DFT results

| compound | space group | case | theory | remark | trace of the relaxation volume tensor for q = +3, EF at the VBM [Å^3] | relaxation volume (charge state +3, electron reservoir at the CBM) [Å^3] | linear strain dependence of the formation energy under in-plane biaxial tension on (001), defect charge +3, Fermi level pinned at the valence band edge [meV/%] | dE^f/dε under [100] uniaxial tension, charge state +3, EF = EV [meV/%] |
|---|---|---|---|---|---|---|---|---|
| monoclinic hafnium oxide | No. 14 | N-Ti pair (NO–TiHf), most stable geometry for each charge state | DFT-HSE06 | not checked against measurements | 0.5 | 0.6 | 53 | 44 |